First-principles data

1. β-phase Si3N4 (0001) surface functionalized with NH2 at 6.0 groups/nm² and NH at 6.0 groups/nm², etch step (*N)2(*NH)SiCl + HF(g) + H2O(g) → (*N)2SiClF···*NH2 + H2O(g) (HF adding across the Si-N back bond (to *NH), with H2O as the proton's relay), 1.50 nm² surface cell: rev-vdW-DF2//r²SCAN+rVV10 (remark: not checked against measurements; includes a rearrangement after desorption; other bonds change too) energy required to desorb the volatile reaction product -1.05 eV
2. interstitial Cl in amorphous In-Ga-O with an In/Ga atomic ratio of 2/1: DD-PBE0 (remark: a learned potential made the glass; not checked against measurements; a lower hop is often missed; one hop doesn't show how mobile it is; the sites that gave a value needn't be typical) spread (standard deviation) across sites of the lowest one-hop diffusion barrier of Cl, charge -1 0.36 eV
3. a-HfO2 with OH coverage of 6.7 nm⁻², surface O atom (bonded to H, and to Si of the adsorbate; accepting an H bond from O, donating an H bond to O; 0.8 Å below the adsorbate-free surface's top heavy atom) beside reacted SiH2 (turned into H3OSi (with OH from the slab, on O)), adsorbate coverage of 0.84 per nm²: HSE06 ΔSCF on r²SCAN+rVV10 geometries (remark: its lab check passed, but had no case like this; one small patch, and a learned potential made the glass; other products may be lower) binding energy Eb of the oxygen 1s level with respect to the vacuum level of the surface without adsorbates (calibrated to one measured line) 536.23 eV, O 1s binding energy shift relative to the substrate peak 1.88 eV
4. Ru(0001), with a quarter layer of O in hcp hollows (2×2), band of the torsion of CH3 bonded to N (4 modes per cell) at the reacting site after the step Ti(NMe2)4 → Ti(NMe2)3* + NMe2*, 1.0 nm² cell: rev-vdW-DF2 (remark: not checked against measurements; the product may have lower forms) integrated IR absorption intensity per cell, polarised along the surface normal 11 km/mol
5. Al(Me-amd)(C2H5) dissociation on Al-terminated Ni2Al3(10-11) (Al(Me-amd)(C2H5)* → Al(C2H5)* + Me-amd*), Me-amd: N,N'-dimethylacetamidinate: r²SCAN+rVV10//rev-vdW-DF2 (remark: this method puts whole depositions too far uphill) reaction energy with each species adsorbed separately -0.07 eV
6. gaseous BMe2(Me-amd), name: (N,N'-dimethylacetamidinato)dimethylborane: CCSD(T)//ωB97X-D3(BJ) (remark: not checked against measurements; the ion is at best metastable; a dipole-bound anion wouldn't show in this basis) electron affinity E(optimized neutral) − E(optimized anion) -0.64 eV
7. amorphous In-Zn oxide (In:Zn = 1:1), In atom (neighbours O at 2.13, 2.14, 2.15, 2.15, 2.27 and 2.51 Å; nearest metal In at 3.24 Å; 2.68 Å from the defect) at interstitial H (charge +1; as a hydroxyl; nearest metals In at 2.6 Å, In at 2.7 Å, In at 2.7 Å, In at 2.8 Å and In at 2.9 Å): HSE06 on r²SCAN geometries (remark: such values missed their lab check, which had only other elements; a learned potential made the glass) quadrupole coupling constant C_Q of ¹¹⁵In 239 MHz, asymmetry parameter η of the electric field gradient tensor 0.54
8. monoclinic ZrO2 in P21/c, Ir on Zr's site, net spin 1 μB at charge -4 and 0 μB at charge -5: HSE06 + one-dimensional multiphonon theory (remark: it has rearranged away from the named sites; one charge is never the lowest (negative U); other routes probably dominate; the repulsion is overstated; such values missed their lab check badly, and real capture can be far faster) direct MPE electron capture cross section at room temperature (initial charge -4) 6.4e-23 cm², direct MPE electron capture cross section at 450 K (initial charge -4) 4.4e-22 cm², nonradiative electron capture coefficient at room temperature, direct multiphonon emission, for a center initially in charge state -4 4.3e-16 cm³/s, local Arrhenius activation energy of the electron-capture cross-section σn at about 300 K, trap charge -4 before capture 0.13 eV
9. amorphous oxide with a metal composition of In:Ga:Zn = 1:4:1, O atom (neighbours Ga at 1.84 Å (which has 4 O), Ga at 1.95 Å (5 O), Ga at 2.06 Å (5 O); 3.13 Å from the defect) at an O vacancy (charge 0; the missing O was bonded to 1 In, 1 Ga and 1 Zn; nearest metals Ga at 1.5 Å, In at 1.6 Å, Zn at 2.2 Å, Ga at 3.3 Å and Ga at 3.6 Å), spectral broadening 1 eV, measured ZnO peak used as the energy calibration standard: r²SCAN with a full core hole (remark: not checked against measurements; a learned potential made the glass) maximum cross-section σ_max of the 1st of 4 O K-edge absorption peaks 1.49 Mb, σ_abs at O K-edge peak 2 of 4 0.64 Mb, peak absorption cross section σ_peak at the oxygen K edge (3rd peak out of 4) 0.69 Mb, oxygen K-edge X-ray absorption cross section at peak 4 of 4 0.46 Mb
10. bixbyite In2O3 in Ia-3, Rh on In's site, charge +1, spin 1/2, on the In site with 6 O at a mean 2.18 Å, about Ci symmetry, nucleus: In with 6 O at 2.13 to 2.24 Å, 3.34 Å from the atom with the most spin, mean of 2 alike: r²SCAN on HSE06 geometries (remark: the isotropic part lacks core polarization) Fermi contact hyperfine parameter a of ¹¹⁵In -18.9 MHz, b(¹¹⁵In) (A∥ = a + 2b) 0.30 MHz
11. niobium(IV) carbide (NbC) in Fm-3m, no. 225, Be diffusion by exchange with a vacancy, on the C sublattice, in a pair with one C vacancy: DFT (r2SCAN) QB(Be, TS) from Bader charge analysis 0.18 e, magnetic moment of Be at the transition state 0 Bohr magnetons, relaxation volume ΔV_rel at the transition state 7.6 Å³, nearest beryllium-carbon distance at the transition state 1.93 angstrom, nearest beryllium-niobium distance at the transition state 2.30 angstrom
12. aqueous oxidation of the Si-H bond of Si-H at a corner of a ten-atom cage cut from silicon and capped with H, as on a (111) face (a cluster model of silicon) by H2O2 with F⁻, stepwise oxidation by 1 molar preassociated etchant with 3 added explicit waters: LC-ωPBE-D3(BJ)/SMD//B3LYP-D4 (remark: this method missed its lab check) ΔGRC relative to isolated reactants (T = 25 °C) 21.4 kJ mol⁻¹, free energy of activation from the separated reactants to the first transition state at 25 °C (Si–O bond formation with 2 hydrogen transfers) 91.0 kJ mol⁻¹, free energy of the adduct intermediate relative to the isolated reactants at 25 °C 84.2 kJ mol⁻¹, G_rel of TS2 (H–O formation + Si–H scission + O–O scission + H transfer, 25 °C, zero at isolated reactants) 157.1 kJ mol⁻¹, Gibbs energy ΔG of the post-reactive complex relative to the reactants at infinite separation (25 °C) -385.9 kJ mol⁻¹
13. α-quartz silicon dioxide in P3_221, no. 154, Hf-Zr pair (Hf(Si)–Zr(Si)), charge -1, spin 1/2, about C1 symmetry, nucleus: Hf with 4 O at 1.92 to 1.95 Å, part of the defect, 3.06 Å from the atom with the most spin: DD-PBE0 on HSE06 geometries (remark: a lower, rearranged state exists) ∫(ρ↑ − ρ↓) dV over the atom's Voronoi cell 0.217 electrons
14. reaction Ir(EtCp)(chd)* → Ir(cyclo[CH2CHCHCHCHCH])(EtCp)* + H* on Ir(111) precovered with 3.7 NH per nm², 1.61 nm² cell, chd: 1,3-cyclohexadiene: harmonic transition-state theory on r²SCAN+rVV10//rev-vdW-DF2 (remark: the same calculation in rev-vdW-DF2 missed its lab check on clean surfaces' barriers; the layer has a lower arrangement that the search missed; the search may have missed a lower arrangement of the layer; any barrier to entering the layer is left out; may be too fast, as any rise to the separated fragments isn't counted) decadic logarithm of the reactive sticking coefficient at 300 °C in the absence of blocking by the layer -2.2
15. Zr-substituted GaAs (F-43m, 3.12% Zr occupancy on the Ga site, 6.9×10²⁰ cm⁻³), neutral dopants in a periodic supercell, undoped r2SCAN lattice parameters, without SOC: LAK on r²SCAN geometries (remark: not checked against measurements) band centre of the majority-spin Zr d states in the conduction band above the VBM 2.32 eV, low-energy edge of the majority-spin zirconium d level in the conduction band, referenced to the valence band top 2.03 eV, top of the spin-majority Zr d-derived band in the CB, measured from the VBM 2.47 eV, percent occupancy of the majority-spin Zr d resonant level in the conduction band 0.0 %, localisation on the Zr atom of the majority-spin Zr d band in the conduction band 31 %
16. wurtzite AlN co-doped with B (8.33% of cation sites) and Gd (8.33% of cation sites), zero pressure, one Al40B4Gd4N48 SQS: HSE06 on r²SCAN+rVV10 geometries (remark: this method missed its lab check; 4f levels left out) calculated band gap (counting any defect levels) 4.58 eV
17. hydroxylated α-Al2O3(0001) with 15.3 bridging OH/nm², reaction O-H* + VCl4 → O-VCl3* + HCl (first ligand exchange), 1.37 nm² surface cell: r²SCAN+rVV10 (remark: this method missed its lab check on barriers; other bonds change too) energy barrier measured from the adsorbed state 1.24 eV, saddle-point energy relative to the separated reactants -0.54 eV, barrier for the back reaction of the adsorbed products 0.80 eV
18. amorphous In-Ga-Zn oxide (In:Ga:Zn = 1:3:6), Zn atom (bonded to 4 O; 2.35 Å from the defect) at interstitial H (charge -1; as a hydroxyl; nearest metals Zn at 2.3 Å, Zn at 2.5 Å, Ga at 2.6 Å, Ga at 2.6 Å and Zn at 2.7 Å): DFT (r2SCAN) (remark: not checked against measurements; a learned potential made the glass; it may ionize in a larger cell; metals trap two of the electrons, and in HSE06 such forms are almost never as stable as charge +1; without the cell's charged background, about 0.2 eV higher per unit of positive charge; with the core hole its sign may differ) initial-state Zn 1s core-level shift (CLS) from the mean Zn binding energy in the defect-free film 0.00 eV, defect-induced initial-state shift in the Zn 1s binding energy of the same atom 0.26 eV
19. amorphous oxide with a metal composition of In:Ga:Zn = 4:1:1, O atom (bonded to 4 In; 3.12 Å from the defect) at an O vacancy with one H 3.5 Å away (charge -1; as H on metal; the missing O was bonded to 2 In and 1 Ga; the metals nearest to the vacant site are In at 1.7 Å, In at 1.8 Å, In at 2.1 Å, In at 3.0 Å and In at 3.6 Å): DFT (r2SCAN) (remark: such values missed their lab check; a learned potential made the glass; it may ionize in a larger cell; metals trap two of the electrons, and in HSE06 such forms are almost never as stable as charge +1) C_Q(¹⁷O) -3.02 MHz, asymmetry parameter η of the electric field gradient tensor 0.51
20. amorphous oxide with a metal composition of In:Ga:Zn = 1:2:1, O atom (bonded to 1 In and 2 Ga at 1.86 to 2.19 Å), sample 8, generated by quenching, no defect introduced: DFT (r2SCAN) (remark: such values missed their lab check; a learned potential made the glass) C_Q(¹⁷O) 5.25 MHz, asymmetry parameter η of the electric field gradient tensor 0.83
21. SiICH2CHCH2* → CH2CHCH2* + SiI* on Co/Si-terminated CoSi2(110): harmonic transition-state theory on RPBE//rev-vdW-DF2 (remark: the surface itself rearranges) log10 kf(200 °C) in s⁻¹ 3.1, log10 kf(300 °C) in s⁻¹ 4.9, log10 kf(400 °C) in s⁻¹ 6.1
22. pristine Cu(100) after an uptake of 1.0 Cl atoms nm⁻², recoil ejection of CuCl from the surface, kick along the outward normal to the group CuCl as a whole with ligands that it shared with its neighbours, which has 8 Cu-Cu and 3 Cl-Cu bonds to the surface and whose Cu lies 1.67 Å below the highest atom, 1.01 nm² cell at 0 K: r²SCAN+rVV10 on r²SCAN geometries (remark: the same calculation in r2SCAN missed its lab check on differences between elements' cohesive energies) energy to remove a neutral CuCl fragment to infinity without any relaxation 5.52 eV
23. a-InGaO (In:Ga = 1:2), H atom (of a hydroxyl; nearest O at 1.008 and 1.63 Å; its O has Ga at 1.87 Å (which has 4 O), Ga at 2.20 Å (5 O), Ga at 2.31 Å (5 O)) at interstitial H (charge +1; as a hydroxyl; nearest metals Ga at 2.2 Å, Ga at 2.4 Å, Ga at 2.7 Å, Ga at 2.7 Å and Ga at 2.8 Å): DFT (r2SCAN) (remark: such values missed their lab check, which had only other elements; a learned potential made the glass; includes a lasting rearrangement of the glass) C_Q (e²qQ/h) of ²H 0.174 MHz, asymmetry parameter η of the electric field gradient tensor 0.12
24. gallium(III) nitride (GaN), Ge-vacancy pair (Ge(Ga)–v(Ga)), net magnetization 2 μB (q = 0), 1 μB (q = -1): DFT (r2SCAN) (remark: such values missed their lab check) ΔE_rel at q = 0, initial geometry q = -1 0.37 eV, S (q = 0, from the q = -1 geometry) 8.4, effective phonon frequency ħΩ for charge state 0 in the 0/-1 configuration coordinate diagram 33 meV, ΔE_rel at q = -1, initial geometry q = 0 0.38 eV, S (q = -1, from the q = 0 geometry) 7.8, effective phonon frequency ħΩ for charge state -1 in the 0/-1 configuration coordinate diagram 37 meV